MgTa2O6 (Amm2) by DFT-r2SCAN -> formation energy from the elements -2.90 eV per atom
InGaNAs (P3m1) by PET-MAD-S 1.6 (machine-learned potential) -> formation energy from the elements -0.22 eV per atom
InGa3Sb4 (R3m) by DFT-r2SCAN (remark: doubtful: it includes the strain energy of another functional's geometry) -> formation energy from the elements -0.21 eV per atom
Bi6Te5Se (P3m1) by DFT (LDA) -> formation energy from the elements -0.20 eV per atom
pyrite-type PtP2 (Pa-3, cubic) by DFT-PBE (remark: doubtful: it includes the strain energy of another functional's geometry) -> formation energy from the elements -0.71 eV per atom
InGa5Se6 (Cm) by PBE+D3(BJ) -> formation energy from the elements -0.55 eV per atom
rhombohedral GeBiSbTe4 (R3m, rhombohedral), free-standing 2D crystal, 1L by rev-vdW-DF2 -> formation energy from the elements -0.09 eV per atom
tetragonal W2CrReO12 (I4/mmm, tetragonal) by DFT-PBEsol (remark: doubtful: it includes the strain energy of another functional's geometry) -> formation energy from the elements -1.84 eV per atom
MoSi2-type AlAu2 by DFT-PBEsol -> formation energy from the elements -0.36 eV per atom [experiment: AlAu2 (γ): formation enthalpy = -104.7 kJ/mol, or -0.3617 eV/atom]
TiAl2 (Cmmm) by PET-OMat-S (machine-learned potential) -> formation energy from the elements -0.44 eV per atom
rhombohedral ordered Ge0.1Si0.9 (R3m, rhombohedral) by vdW-DF-C09 (remark: doubtful: it includes the strain energy of another functional's geometry) -> formation energy from the elements 0.01 eV per atom
monoclinic Fe2Ni3 (C2/m, monoclinic) by DFT-PBE -> formation energy from the elements -0.02 eV per atom
triclinic La9Pd2Pt4 (P1, triclinic) by DFT-PBE (remark: doubtful: it includes the strain energy of another functional's geometry) -> formation energy from the elements -0.82 eV per atom
monoclinic ordered W0.5Mo0.5Te2 (Pm, monoclinic) by PBE+D3(BJ) -> formation energy from the elements -0.16 eV per atom
half-Heusler HfNiSn (F-43m) by DFT-r2SCAN -> formation energy from the elements -0.69 eV per atom
GeSi2C2Sn (P3m1) by DFT-PBEsol -> formation energy from the elements 0.38 eV per atom
monoclinic YSbO4 (P2/c, monoclinic) by DFT (LDA) (remark: doubtful: it includes the strain energy of another functional's geometry) -> formation energy from the elements -2.70 eV per atom
trigonal VSn3S8 (P-3m1, trigonal), free-standing 2D crystal, 1L by PET-OMat-S (machine-learned potential) (remark: doubtful: it includes the strain energy of another functional's geometry) -> formation energy from the elements -0.45 eV per atom
GeSiO4 (Pmn21) by DFT-PBEsol -> formation energy from the elements -2.28 eV per atom
orthorhombic WTe2 by DFT (LDA) (remark: doubtful: it includes the strain energy of another functional's geometry) -> formation energy from the elements -0.11 eV per atom [experiment: formation enthalpy = -38 kJ/mol (single crystal, 298.15 K, fluorine combustion calorimetry)]
TiAu3 (I4/mmm) by DFT-PBE -> formation energy from the elements -0.30 eV per atom
monoclinic ordered Hf0.5Zr0.5O2 (P2_1/c, monoclinic) by DFT-r2SCAN (remark: doubtful: it includes the strain energy of another functional's geometry) -> formation energy from the elements -3.81 eV per atom
orthorhombic ordered Ge0.5Sn0.5O2 (Cmmm, orthorhombic) by DFT-PBE -> formation energy from the elements -1.58 eV per atom
orthorhombic ZrSnS4 (Imma, orthorhombic) by DFT (LDA) -> formation energy from the elements -1.01 eV per atom